DFT results

| compound | system | functional | remark | vacancy-mediated migration barrier of substitutional Al on Mo sites along [-111], as an Al–vacancy pair [eV] | vacancy-mediated migration barrier of substitutional Al on Mo sites along [1-12], as an Al–vacancy pair [eV] |
|---|---|---|---|---|---|
| Al diffusion along the coincidence interface between Mo (110) and the Ta-terminated (0001) face of WC-type TaN | commensurate 15:14 interface supercell, rotated 0.4°, TaN strained 1.4%/-0.7% | DFT-r2SCAN | this method missed its lab check; an idealized interface | 1.93 | 1.59 |